Computed values

HfTiSe3Te (P21/m), neutral Se interstitial, 24-atom cell
functional: HSE06+D3(BJ)
density of states within about 0.4 eV of the Fermi energy: 0.194 states/eV per atom